Simulation summary

the gas-phase dissociative electron attachment e⁻ + SiMe2(NH2)2 → SiMe2(NH2)⁻ + NH2 was studied in r²SCAN-D4//ωB97X-D3(BJ) (remark: not checked against measurements), where its 0 K thermochemical threshold energy equals 3.80 eV.
the reaction CHF2I(g) + e⁻ → CHF2⁺(g) + I⁻(g) + e⁻ was studied in PBE0-D3(BJ)//ωB97X-D3(BJ) (remark: not checked against measurements), where its 0 K thermochemical threshold energy equals 8.01 eV.
the gas-phase dissociative ionization e⁻ + B(SiMe3)Cl2 → B(SiMe3)Cl + Cl⁺ + 2 e⁻ was studied in CCSD(T)//ωB97X-D3(BJ) (remark: not checked against measurements), where its 0 K thermochemical threshold energy equals 17.97 eV.
Within B2GP-PLYP-D3(BJ)//ωB97X-D3(BJ), the gas-phase dissociative ionization e⁻ + CF3CH2CHF2 → CHF2CH2CF2 + F⁺ + 2 e⁻ (parent molecule: 1,1,1,3,3-pentafluoropropane) (remark: this method's mean absolute error is over its lab check's limit) is found to have a 0 K thermochemical threshold energy of 22.64 eV.
Within ωB97M-V//ωB97X-D3(BJ), the gas-phase dissociative ionization e⁻ + SiCl(NMe2)2 → Si(NMe2)2 + Cl⁺ + 2 e⁻ (remark: not checked against measurements) is found to have a 0 K thermochemical threshold energy of 15.79 eV.
the gas-phase dissociative electron attachment e⁻ + HfFCl2 → HfFCl⁻ + Cl was studied in ωB97M-V//ωB97X-D3(BJ) (remark: not checked against measurements), where its 0 K thermochemical threshold energy equals 3.98 eV.
Within r²SCAN-D4//ωB97X-D3(BJ), the gas-phase dissociative electron attachment e⁻ + InH(OEt) → InH⁻ + OEt (remark: not checked against measurements; a structure keeps a stray imaginary mode) is found to have a 0 K thermochemical threshold energy of 1.41 eV.
the gas-phase dissociative electron attachment e⁻ + Hf(SiCl3)Cl3 → HfCl3⁻ + SiCl3 was studied in B2GP-PLYP-D3(BJ)//ωB97X-D3(BJ) (remark: not checked against measurements), where its 0 K thermochemical threshold energy equals 1.55 eV.
the gas-phase EI fragmentation SnFI + e⁻ → [SnF]⁺ + I + 2e⁻ was studied in ωB97M-V//ωB97X-D3(BJ) (remark: not checked against measurements), where its 0 K thermochemical threshold energy equals 9.91 eV.
the gas-phase dissociative electron attachment e⁻ + SnH2(iPr) → SnH2⁻ + iPr was studied in CCSD(T)//ωB97X-D3(BJ) (remark: not checked against measurements), where its 0 K thermochemical threshold energy equals 0.26 eV.
Within PBE0-D3(BJ)//ωB97X-D3(BJ), the gas-phase EI fragmentation CHI2 + e⁻ → [CHI]⁺ + I + 2e⁻ (remark: not checked against measurements) is found to have a 0 K thermochemical threshold energy of 11.22 eV.
the gas-phase dissociative ionization e⁻ + P(iPr)Cl2 → P(iPr)Cl + Cl⁺ + 2 e⁻ was studied in PBE0-D3(BJ)//ωB97X-D3(BJ) (remark: not checked against measurements), where its 0 K thermochemical threshold energy equals 16.42 eV.
Within ωB97M-V//ωB97X-D3(BJ), the gas-phase dissociative electron attachment e⁻ + Ti(OMe) → Ti⁻ + OCH3 (remark: not checked against measurements; a ground state's spin is unsure) is found to have a 0 K thermochemical threshold energy of 3.74 eV.
Within CCSD(T)//ωB97X-D3(BJ), the gas-phase dissociative ionization e⁻ + MoOF3 → MoF3⁺ + O + 2 e⁻ (remark: not checked against measurements; some of this molecule's thresholds have a large triples correction) is found to have a 0 K thermochemical threshold energy of 15.61 eV.
the gas-phase EI fragmentation SO2Br2 + e⁻ → [SOBr2]⁺ + O + 2e⁻ was studied in ωB97M-V//ωB97X-D3(BJ) (remark: not checked against measurements), where its 0 K thermochemical threshold energy equals 14.17 eV.
the gas-phase dissociative electron attachment e⁻ + SiCl2(OH2) → SiCl(OH2) + Cl⁻ was studied in B2GP-PLYP-D3(BJ)//ωB97X-D3(BJ) (remark: not checked against measurements), where its 0 K thermochemical threshold energy equals 0.90 eV.
Within CCSD(T)//ωB97X-D3(BJ), the gas-phase dissociative ionization e⁻ + GeMe3Br → GeMe3 + Br⁺ + 2 e⁻ (remark: not checked against measurements) is found to have a 0 K thermochemical threshold energy of 15.56 eV.
the gas-phase dissociative electron attachment e⁻ + B(OiPr) → B + OiPr⁻ was studied in ωB97M-V//ωB97X-D3(BJ) (remark: not checked against measurements), where its 0 K thermochemical threshold energy equals 4.68 eV.
Within CCSD(T)//ωB97X-D3(BJ), the gas-phase dissociative ionization e⁻ + AlMe2(NMe2) → AlMe2 + NMe2⁺ + 2 e⁻ (remark: not checked against measurements; a ground state's spin is unsure; the ion is taken intact, though it has a lower isomer) is found to have a 0 K thermochemical threshold energy of 13.10 eV.
the gas-phase dissociative ionization e⁻ + CuF(OH) → CuF⁺ + OH + 2 e⁻ was studied in ωB97M-V//ωB97X-D3(BJ) (remark: not checked against measurements), where its 0 K thermochemical threshold energy equals 13.15 eV.
Within CCSD(T)//ωB97X-D3(BJ), the AsH2⁻ + NCO channel of dissociative attachment to AsH2(NCO) in the gas phase (remark: not checked against measurements) is found to have a 0 K thermochemical threshold energy of 1.95 eV.
Within PBE0-D3(BJ)//ωB97X-D3(BJ), the gas-phase dissociative electron attachment e⁻ + MoH2F3 → MoH2F2⁻ + F (remark: not checked against measurements; a ground state's spin is unsure) is found to have a 0 K thermochemical threshold energy of 2.93 eV.
the gas-phase dissociative ionization e⁻ + AsMe → As⁺ + CH3 + 2 e⁻ was studied in r²SCAN-D4//ωB97X-D3(BJ) (remark: not checked against measurements; an atom's spin-orbit lowering may be too small), where its 0 K thermochemical threshold energy equals 12.29 eV.
the gas-phase EI fragmentation SiCl3I + e⁻ → [SiCl3]⁺ + I + 2e⁻ was studied in r²SCAN-D4//ωB97X-D3(BJ) (remark: not checked against measurements), where its 0 K thermochemical threshold energy equals 10.94 eV.
the gas-phase ion-pair formation e⁻ + GeMe2(SiH3) → GeMe(SiH3)⁺ + CH3⁻ + e⁻ was studied in PBE0-D3(BJ)//ωB97X-D3(BJ) (remark: not checked against measurements), where its 0 K thermochemical threshold energy equals 9.99 eV.
Within B2GP-PLYP-D3(BJ)//ωB97X-D3(BJ), the gas-phase dissociative electron attachment e⁻ + SiMe(OEt)3 → Si(OEt)3⁻ + CH3 (remark: not checked against measurements) is found to have a 0 K thermochemical threshold energy of 2.70 eV.
Within CCSD(T)//ωB97X-D3(BJ), the reaction Ir(OH)2(g) + e⁻ → Ir(OH)(g) + OH⁺(g) + 2e⁻ (remark: not checked against measurements; a ground state's spin is unsure) is found to have a 0 K thermochemical threshold energy of 16.94 eV.
the gas-phase ion-pair formation e⁻ + Hf(NMe2)3(OEt) → Hf(NMe2)2(OEt)⁺ + NMe2⁻ + e⁻ was studied in ωB97M-V//ωB97X-D3(BJ) (remark: not checked against measurements), where its 0 K thermochemical threshold energy equals 9.04 eV.
Within ωB97M-V//ωB97X-D3(BJ), the gas-phase dissociative electron attachment e⁻ + YH(vinyl)2 → Y(vinyl)2 + H⁻ (remark: not checked against measurements) is found to have a 0 K thermochemical threshold energy of 2.44 eV.
Within r²SCAN-D4//ωB97X-D3(BJ), the gas-phase dissociative electron attachment e⁻ + ScHEt2 → ScEt2⁻ + H (remark: not checked against measurements) is found to have a 0 K thermochemical threshold energy of 2.47 eV.
Within B2GP-PLYP-D3(BJ)//ωB97X-D3(BJ), the gas-phase dissociative ionization e⁻ + MoCl2(NMe2) → MoCl(NMe2) + Cl⁺ + 2 e⁻ (remark: not checked against measurements) is found to have a 0 K thermochemical threshold energy of 17.25 eV.
the gas-phase ion-pair formation e⁻ + GeH2(tBu) → GeH2⁻ + tBu⁺ + e⁻ was studied in PBE0-D3(BJ)//ωB97X-D3(BJ) (remark: not checked against measurements), where its 0 K thermochemical threshold energy equals 7.38 eV.